monoclinic (P21/c) Hf$_{0.5}$Zr$_{0.5}$O$_2$ with Y on 6.25% and Ti on 3.12% of cation sites and compensating vacancies on 1.56% of O sites, stress-free, Zr$_{15}$Hf$_{14}$Y$_2$TiO$_{63}$ SQS supercell, one configuration
functional: DFT-PBEsol
remark: not checked against measurements
average ion-clamped dielectric constant ε$_∞$: 5.09

clean NiSi(010) with adsorbed SiH$_2$Cl$_2$, face indexed in Pnma with b the shortest axis, non-dissociative adsorption, θ = 0.89 nm⁻²
functional: rev-vdW-DF2
remark: not checked against measurements; may include a relaxation of the slab itself; the thin slab distorts; the surface is metastable, as it has a lower form; at best metastable, as a reacted form is lower in r2SCAN+rVV10
E$_{ad}$ (negative values indicate attraction to the surface): -1.35 eV

adsorbate-free AlN(10-10), reaction SiMe3(NMe2) → SiMe3* + NMe2* (dissociative adsorption), lateral cell area of 0.93 nm²
functional: r²SCAN+rVV10
zero-point correction to E$_a$ from the adsorbed state: -0.03 eV
ZPE contribution to the saddle-point energy relative to the separated reactants: -0.03 eV
zero-point vibrational energy (ZPVE) correction to the adsorption energy of the reactant before it reacts: -0.01 eV
change in the product's energy relative to the separated reactants on including ZPE: -0.02 eV

W(110) (clean surface), WCl5 adsorbed on a full inhibitor layer of aniline (bound by aniline → C6H6N* + ½ H2; 2.0 per nm²), slab cell with a surface area of 1.48 nm²
functional: transition-state theory on rev-vdW-DF2//r²SCAN+rVV10
remark: not checked against measurements; the inhibitors move aside, over an unknown barrier; with estimated vibrations
Arrhenius activation energy E$_a$,des for desorption of the intact molecule, T = 400 °C: 3.99 eV
lg(k$_{des}$/s⁻¹), molecular desorption, T = 250 °C: -20.9
lg(k$_{des}$/s⁻¹), molecular desorption, T = 400 °C: -12.3
lg(k$_{des}$/s⁻¹), molecular desorption, T = 550 °C: -6.9

K atom inserted into amorphous CaMgSi$_2$O$_6$, Fermi level at the middle of the band gap
functional: DD-PBE0 on r²SCAN geometries
remark: not checked against measurements; a learned potential made the glass
energetically favoured charge state: 1 e

Al$_2$Ti in Cmmm, No. 65, 0.2 at.% Ti excess, a < b
functional: PBEsol + transition-state theory with r²SCAN vibrations
remark: the same calculation in r2SCAN missed its lab check on diffusion in compounds; a lower path may exist
E$_a$ of the net-transport (non-tracer) diffusivity of Ti along b at 300 °C: 3.01 eV
log10 of the mass-transport (non-tracer) diffusion coefficient of Ti along the b axis in cm²/s at 100 °C: -44.3
log10 of the mass-transport (non-tracer) diffusion coefficient of Ti along the b axis in cm²/s at 300 °C: -30.1
log10 of the mass-transport (non-tracer) diffusion coefficient of Ti along the b axis in cm²/s at 400 °C: -26.2

acetylacetone (enol) adsorbed on hydroxylated anatase TiO2(001), with 4.7 terminal OH per nm², non-dissociative adsorption, θ = 0.78 nm⁻²
functional: r²SCAN+rVV10
remark: the real surface's reconstruction is left out
shortest interfacial O-Ti bond, adsorbate O to substrate Ti: 2.22 Å
d$_{min}$(H···O) for O-H···O hydrogen bonds donated by the surface: 2.04 Å
largest C-O bond length change upon adsorption: 0.023 Å
largest O-H bond length change upon adsorption: -0.016 Å
largest change in C–C bond distance upon adsorption: -0.015 Å

SiClN(C(CH$_3$)(NCH$_3$))(CH$_3$)* → SiN(C(CH$_3$)(NCH$_3$))(CH$_3$)* + Cl* on the Ni-terminated δ-Ni$_2$Si(100) surface (b < a < c)
functional: r²SCAN+rVV10//rev-vdW-DF2
remark: not checked against measurements; the surface itself rearranges
reaction energy at infinite separation of the adsorbed species: 0.00 eV

an adlayer of CN on Cu(111), 0.9 nm² cell
functional: r²SCAN+rVV10//rev-vdW-DF2
remark: the surface itself rearranges
mean energy of formation per adspecies at a surface density of 7.8 nm⁻², relative to CH$_4$(g), NH$_3$(g) and H$_2$(g): 3.09 eV

Si(100)-(2×1) with the dangling bond of every dimer atom saturated by one Cl, N atom (bonded to H and 2 C) of intact adsorbed imidazole, surface concentration Γ = 0.85 nm⁻²
functional: HSE06 ΔSCF on r²SCAN+rVV10 geometries
remark: not checked against measurements; a bond of the surface opens; less sure, as electrons probably drifted into a level that the hole pulls down
core-level N 1s binding-energy shift (relative to N bonded to H and 2 C in gaseous imidazole): 0.77 eV

indium gallium oxide (amorphous, 1 In per 2 Ga), O atom (bonded to 3 In; to 3 In and 1 Ga without the defect; 2.98 Å from the defect) at an O vacancy holding two H (charge +2; as one H on metal and a hydroxyl; the missing O was bonded to 1 In and 2 Ga; nearest metals Ga at 1.8 Å, In at 2.1 Å, Ga at 2.2 Å, In at 3.3 Å and Ga at 3.6 Å)
functional: HSE06 on r²SCAN geometries
remark: such values missed their lab check; a learned potential made the glass; the structure isn't a minimum in HSE06
¹⁷O QCC (C_Q): -2.55 MHz

low-density non-crystalline InGaZnO$_4$ (mass density 5.53 g/cm³), O atom (bonded to 3 In and 1 Zn; 2.49 Å from the defect) at an O vacancy (charge +2; the missing O was bonded to 3 In and 1 Ga; nearest metals In at 1.7 Å, Ga at 2.5 Å, In at 2.5 Å, In at 2.6 Å and Zn at 3.0 Å)
functional: DFT-r2SCAN
remark: not checked against measurements; a learned potential made the glass; includes a lasting rearrangement of the glass; without the cell's charged background, about 0.2 eV higher per unit of positive charge; with the core hole its sign may differ
initial-state contribution to the O 1s binding energy shift from the average over O atoms in the defect-free film: 0.08 eV
initial-state ΔBE(O 1s) vs. the same atom without the defect: 0.11 eV

gas-phase reaction Mo((CH3)3CN)2(N(CH3)2)2 → Mo((CH3)3CN)2(N(CH3)2) + N(CH3)2
functional: r²SCAN+rVV10//PBE0-D3(BJ)
remark: not checked against measurements
enthalpy change for the reaction at 298 K: 299.8 kJ/mol

O vacancy capturing one H in amorphous Ga-Zn-O (Ga:Zn = 5:1), q = 0, H–Ga = 1.61 and 2.03 Å, nearest O at 2.61 Å from H
functional: DFT-r2SCAN
remark: a learned potential made the glass
Bader charge of H: -0.47 e

CuAu-type InGaAs$_2$, carbon on the arsenic site (C$_{\mathrm{As}}$), In and Ga in alternate (001) planes (the real alloy is mostly random), charge -1, C2v symmetry
functional: DFT-r2SCAN
average C–Ga bond length (2 bonds of the defect C, 64-site supercell, single k-point): 2.048 Å
net spin magnetic moment: 0 μ_B

aqueous cleavage of the Ga-O bond of Ga(OH)2(H2O)-OZn(OH)(H2O)2 (a cluster model of an oxide of In, Ga, Zn or Sn, such as IGZO or ITO) by HF with H3O⁺, explicit solvation by 3 extra waters, 1 molar etchant in preassociated form, bond from metal to entering group formed first
functional: r²SCAN-D4/SMD//B3LYP-D4
remark: this method missed its lab check; the metal has fewer neighbors than in many solids, so may react far more easily than its film; the metal may hold too few waters; ωB97M-V's barriers on metals are below measured ones; forms with a further bridge, which can be much lower, were left out
Gibbs free energy of activation ΔG‡ at 25 °C for the greatest climb from the reactants or any previously reached minimum: 58.7 kJ/mol
base-10 logarithm of the per-bond Eyring rate in s⁻¹ at 25 °C and a pre-associated etchant concentration of 1 mol L⁻¹: 2.5

Cl occupying the oxygen site in amorphous 1:2:1 In-Ga-Zn oxide, averaged over sites, E$_F$ = CBM, ½Cl$_2$ and ½O$_2$ references
functional: DFT-r2SCAN
remark: a learned potential made the glass; not checked against measurements
defect formation energy, q = +1: 1.37 eV

gaseous diethoxy(methyl)silane (SiHMe(OEt)2), O atom (bonded to C and Si; one of 2 alike), in the isolated-molecule limit
functional: HSE06 ΔSCF on r²SCAN+rVV10 geometries
vacuum-referenced O 1s core-level binding energy calibrated against one experimental peak: 537.59 eV
O 1s core-level shift with respect to O bound to 2 H atoms in gaseous H$_2$O: -2.31 eV

loss of neutral B from gas-phase B(CO)⁺ to give CO⁺
functional: ωB97M-V//ωB97X-D3(BJ)
remark: not checked against measurements; unsure, as CCSD(T) disagrees
0 K dissociation energy: 6.76 eV

otherwise adsorbate-free Ge(001)-(2×1), reaction SiH2Cl* → SiHCl* + H* (decomposition of an adsorbed fragment; the group's H moves to a surface Ge atom that is bonded to its site, and its Si atom bonds to a surface Ge atom that is bonded to its site) at neighbouring atoms of two dimers in one row (Ge-SiH2Cl and Ge-Cl), lateral cell area of 2.56 nm²
functional: r²SCAN+rVV10
remark: not checked against measurements
ΔE$_r$ (product at best site found): -0.20 eV

w-Al$_{0.75}$Sc$_{0.25}$N:Y with Y at 8.33% of cation sites, (0001) film, equibiaxial strain +3%, one SQS realization (Al$_{32}$Sc$_{12}$Y$_4$N$_{48}$), lowest unconstrained path found for polarization switching in 48 f.u.
functional: r²SCAN+rVV10
remark: not checked against measurements
switching barrier E$_b$: 45.4 meV per formula unit

pristine α-Al$_2$O$_3$(0001), O atom (bonded to H and C; donating an H bond to O) of intact adsorbed CF3COOH, surface concentration Γ = 0.73 nm⁻²
functional: r²SCAN ΔSCF on r²SCAN+rVV10 geometries
remark: its lab check passed, but had no case like this; at best metastable, as a reacted form is lower; a bond of the surface opens
O 1s core-electron binding energy (CEBE) from the adsorbate-free substrate's vacuum level on a scale anchored to one measured line: 537.34 eV
O 1s chemical shift referenced to the substrate's own O 1s line: 2.00 eV
O 1s CLS in the initial-state approximation, relative to the substrate peak: 1.02 eV
final-state component of the O 1s CLS (referenced to the substrate line): 0.98 eV

La$_6$Pd$_{13}$Zn$_4$ in Im-3m, No. 229, r2SCAN-optimized geometry
functional: PBEsol + Boltzmann transport with a constant mean free path
remark: not checked against measurements
transverse Lorentz-force magnetoresistance Δρ/ρ (mean over three axes, B × MFP = 100 T nm): 2.1 %
transverse Lorentz-force magnetoresistance Δρ/ρ (mean over three axes, B × MFP = 1000 T nm): 53 %
ordinary (orbital) longitudinal magnetoresistance averaged over three axes at a field–mean-free-path product of 100 T nm: 2.3 %
ordinary (orbital) longitudinal magnetoresistance averaged over three axes at a field–mean-free-path product of 1000 T nm: 39 %

4H-silicon carbide, titanium on the silicon site (Ti$_{\mathrm{Si}}$), 4H polytype, charge -1, spin 1/2, on the quasi-cubic site of Si, about C1 symmetry, nucleus: Si with 4 C at 1.83 to 1.90 Å, 3.13 Å from the atom with the most spin
functional: r²SCAN on HSE06 geometries
remark: not fully relaxed; sensitive to the k-mesh
spin-up minus spin-down electron count in the atom's Voronoi cell: 0.009 electrons